Calculated properties

Formula; Space group; System; Theory; Remark; Result
non-crystalline HfO2 with 6.7 surface OH groups per square nanometer; -; "reaction O-H* + MoCl5 → O-MoCl4* + HCl at a full inhibitor layer of (dimethylamino)trimethylsilane (bound by SiMe3(NMe2) + H* → SiC3H9* + C2H7N; 2.5 per nm²), surface cell area 1.19 nm²"; r²SCAN+rVV10; "not checked against measurements; from a constrained structure, not a true saddle; one patch of a glass that a learned potential made"; "transition-state level, with the zero of energy at the separated reactants -0.10 eV; transition-state energy relative to the adsorbed state 0.63 eV; ΔE‡ shift of the TS level by the inhibitor (inhibited − uninhibited, best site on each) 1.84 eV"
cubic Al; Fm-3m; self-supporting film (orientation (111), thickness 0.69 nm), thickness: 3 atomic layers, adsorbate: H (ordered, top side only), coverage: 7.3 atoms/nm²; RPBE on rescaled r²SCAN geometries; not checked against measurements; adsorption energy per H atom relative to ½ H2 (negative = bound, no ZPE) 0.41 eV
non-crystalline Al2O3 with 7.2 surface OH groups per square nanometer; -; reaction HfCp(OMe)3 → Hf(C5H5)(OMe)2* + OMe* (HfCp(OMe)3 = (cyclopentadienyl)trimethoxohafnium), 1.11 nm² periodic slab, gas held at 10 Pa; transition-state theory on HSE06-D3(BJ)//r²SCAN+rVV10; "r2SCAN+rVV10 missed its lab check on sticking probabilities; a lower path may exist; crowded by its periodic images; one patch of a glass that a learned potential made; the product can fall back, so it assumes a further step that takes 1 s; the slab has a lower form; with estimated vibrations"; "log10 of the net rate per site in s⁻¹ at 150 °C, ignoring competing reactions -3.9; log10 of the net rate per site in s⁻¹ at 250 °C, ignoring competing reactions -4.1; log10 of the net rate per site in s⁻¹ at 350 °C, ignoring competing reactions -6.4; log10 of the net rate per site in s⁻¹ at 450 °C, ignoring competing reactions -8.1"
•Si≡O3 defect near the interface of SiO2 on Si-strained Si0.75Ge0.25(001); -; 3.6 Å into the amorphous SiO2 from interface 2, total charge 0, reaction: Si• + H2 → Si-H + H; DFT-r2SCAN; "one path at one site in one model; the products have a lower arrangement; the same calculation in HSE06 missed its lab check"; final-state energy, EFS, with the bare neutral dangling bond and H2 in the gas phase as the energy zero 0.37 eV
cubic Mo; Im-3m; interstitial argon, Ar at its preferred site, with 4 Mo in its coordination shell; DFT-r2SCAN; -; "smallest ħω of the three localized Ar modes in a rigid host lattice 38 meV; energy quantum of the second-highest of the three localised argon vibrations with the host held fixed 51 meV; highest vibrational mode energy ħω of Ar (host atoms fixed) 51 meV"
amorphous In-Ga mixed oxide with a molar In-to-Ga ratio of 1:5; -; "O atom (of those within 4 Å) whose 1s level changes most at an O vacancy holding one H (charge -1; with two electrons trapped on metals)"; HSE06 on r²SCAN geometries; "such values missed their lab check; a learned potential made the glass; some sites include a lasting rearrangement of the glass; most sites are probably less stable than at charge +1"; "¹⁷O NMR quadrupolar coupling magnitude abs(C_Q), averaged over 6 sites 4.61 MHz; smallest magnitude of C_Q = e²qQ/h for ¹⁷O among 6 sites 3.38 MHz; max abs(C_Q) of ¹⁷O over 6 sites 6.23 MHz; SD (1σ) of abs(C_Q) for ¹⁷O over 6 sites 1.28 MHz"
amorphous Si52N56H16 (a model of Si-rich SiN:H at 13 at.% H concentration); -; reaction Si-N + H2O → Si-OH + H-N of one molecule with one Si-N bond, for one typical Si–N bond of length 1.75 Å, Si bound to 1 H and 3 N, departing N bound to 3 Si, Si–N–Si angles of 108° and 125° to this bond; rev-vdW-DF2 on r²SCAN+rVV10 geometries; "not checked against measurements; the glass is a bond-switching model; other bonds change too"; encounter complex energy relative to the infinitely separated molecule and glass -0.54 eV
Si36N22C28H54 model of a-SiCN:H at 39 at% H; -; reaction Si-H + H2O → Si-OH + H2 of one molecule with one Si-H bond, H bound to 1 Si is displaced from Si with 1 H and 3 C ligands, at a single representative 1.49 Å bond; PBE0-D3(BJ) on r²SCAN+rVV10 geometries; "barely checked against measurements; the glass is a bond-switching model; probably about 0.2 eV too low, to judge by coupled cluster on molecules"; "transition state energy ETS (referenced to the free gas and pristine glass) 1.51 eV; activation energy Ea from the lowest-energy pre-reaction state at the bond 1.83 eV"
amorphous oxide with a metal composition of In:Ga:Zn = 4:2:3; -; "Ga atom (bonded to 4 O; 2.96 Å from the defect) at interstitial H (charge -1; as H on metal; nearest metals In at 1.7 Å, In at 2.1 Å, Zn at 2.9 Å, Ga at 3.0 Å and In at 3.1 Å)"; DFT-r2SCAN; "such values missed their lab check; a learned potential made the glass; usually not the lowest form at this charge"; "⁷¹Ga quadrupolar coupling constant C_Q 18.1 MHz; EFG asymmetry parameter η 0.87"
c-CH2CH2CH2CH2CH adsorbed on the Si-terminated h-MoSi2(10-11) surface; -; -; rev-vdW-DF2; -; "shortest interfacial C–Si bond, adsorbate C to surface Si 1.93 Å; r_max(C–C), adsorbate-internal bonds 1.55 Å"
NiAl; Pm-3m; Ni on Al's site paired with one Al vacancy; r²SCAN + transition-state theory with r²SCAN vibrations; "this method missed its lab check on diffusion in compounds; its lowest form is Ni vacancy plus 2 × Ni on Al's site"; lg D of the migrating defect, D in cm² s⁻¹, 300 °C -20.7
cubic OsAl; Pm-3m; aluminum interstitial, Al-Al dumbbell on the Al site, approximately along ⟨110⟩; PBEsol + dilute-defect thermodynamics with r²SCAN vibrations; "not checked against measurements; uses lower magnetic states in which it wasn't relaxed"; "log10 of the equilibrium defect concentration per lattice site at 400 °C in the stoichiometric crystal -40.5; log10 of the equilibrium defect concentration per lattice site at 400 °C with 0.2 at.% excess Al -38.2; log10 of the equilibrium defect concentration per lattice site at 400 °C with 0.2 at.% excess Os -42.7"
gaseous BMe2(NMe3); -; name: dimethyl(trimethylamine)boron; B2GP-PLYP-D3(BJ)//ωB97X-D3(BJ); not checked against measurements; "VIE 5.03 eV; adiabatic IE 4.13 eV"
pair of neutral H and Cs atoms in vacuum; -; lowest-lying state found, measured from the free-atom dissociation limit; scalar-relativistic ωB97M-V; not checked against measurements; "interatomic potential at 0.25 Å 736.0 eV; interatomic potential at 0.3 Å 497.0 eV; interatomic potential at 0.35 Å 348.5 eV; interatomic potential at 0.4 Å 253.8 eV; interatomic potential at 0.45 Å 190.7 eV; interatomic potential at 0.5 Å 146.9 eV"
the gas-phase ion-pair formation e⁻ + HfEtCl2 → HfEtCl⁺ (rearranged) + Cl⁻ + e⁻; -; -; B2GP-PLYP-D3(BJ)//ωB97X-D3(BJ); not checked against measurements; reaction threshold energy from thermochemistry at 0 K 8.28 eV
gas-phase reaction Ir(thd)(chd) → Ir(chd) + thd; -; chd: 1,3-cyclohexadiene, thd: 2,2,6,6-tetramethyl-3,5-heptanedionato; ωB97M-V//PBE0-D3(BJ); not checked against measurements; "reaction enthalpy for bond cleavage at 298 K 513.0 kJ mol⁻¹; ΔG (298 K, 1 bar) 442 kJ mol⁻¹; ΔG (500 K, 1 bar) 391 kJ mol⁻¹; ΔG (700 K, 1 bar) 341 kJ mol⁻¹"
amorphous InGaZnO4 quenched at 3 K/ps; -; "Zn atom (bonded to 4 O; 2.36 Å from the defect) at an O vacancy holding one H (charge +1; as H on metal; the missing O was bonded to 2 Ga and 1 Zn; nearest metals Ga at 1.8 Å, Ga at 2.0 Å, Zn at 2.7 Å, Zn at 2.9 Å and Zn at 3.2 Å)"; DFT-r2SCAN; "not checked against measurements; a learned potential made the glass; without the cell's charged background, about 0.2 eV higher per unit of positive charge; with the core hole its sign may differ"; "Zn 1s BE shift (initial state only) vs. mean Zn BE of the defect-free film 0.04 eV; defect-induced initial-state shift in the Zn 1s binding energy of the same atom -0.27 eV"
adsorbed H2 on Ru(0001) (cyclopentadienyl precoverage 2.5 nm⁻²); -; supercell area of 1.59 nm²; rev-vdW-DF2; "this method missed its lab check on clean surfaces; an adsorbed state may be short-lived"; adsorption energy, with more negative values meaning stronger binding -0.43 eV
solid phase of SiCl4; -; hypothetical molecular crystal built by substitution into the Ge analogue's structure, P21/c, 4 f.u. per primitive cell; PBE0-D4//rev-vdW-DF2; "the same calculation in rev-vdW-DF2 missed its lab check on differences between like compounds; melting and decomposition are ignored"; "log10 of the vapor pressure in Pa at -100 °C -1.8; log10 of the vapor pressure in Pa at -50 °C 1.5; log10 of the vapor pressure in Pa at 0 °C 3.6; log10 of the vapor pressure in Pa at 25 °C 4.4; subl. temp. (VP = 1 mmHg) 235 K"
elementary step C2H2_ad → 2 CH_ad on Ir(111) with a B precoverage of 23.3 × 10¹⁴ atoms/cm²; -; supercell area of 1.03 nm²; RPBE//rev-vdW-DF2; "not checked against measurements; the surface itself rearranges; the layer rearranges into a higher form than its reference, and a lower one may exist; the layer rearranges into a lower form than its reference; the search may have missed a lower arrangement of the layer"; energy of reaction with all species adsorbed separately -0.94 eV
reaction of adsorbed cyclo[CH2CHCHCHCHCHCHCH] with adsorbed O to adsorbed cyclo[CHCHCHCHCHCHCHCH] and OH on Cu(111); -; -; RPBE//rev-vdW-DF2; not checked against measurements; energy of reaction with all species adsorbed separately -0.60 eV
gas-phase ion-pair formation e⁻ + Ge(allyl)Me3 → Ge(allyl)Me2⁺ + CH3⁻ + e⁻; -; -; B2GP-PLYP-D3(BJ)//ωB97X-D3(BJ); not checked against measurements; reaction threshold energy from thermochemistry at 0 K 9.45 eV
Hf0.5Zr0.5O2 (Pca2₁); -; single-domain (111) epitaxial film at -2% in-plane biaxial strain, single Hf16Zr16O64 SQS, 1 ∥ long axis, 3 ∥ polarization defined relative to the fluorite phase; DFT-r2SCAN; not checked against measurements; "33 component of the piezoelectric stress tensor e -1.72 C/m²; 31 component of the piezoelectric stress tensor e -1.40 C/m²; 32 component of the piezoelectric stress tensor e -1.72 C/m²; 15 component of the piezoelectric stress tensor e -0.19 C/m²; 24 component of the piezoelectric stress tensor e 0.73 C/m²"
dissociative electron attachment to gas-phase TeBr4 yielding Br⁻ and TeBr3; -; -; CCSD(T)//ωB97X-D3(BJ); not checked against measurements; reaction threshold energy from thermochemistry at 0 K -1.46 eV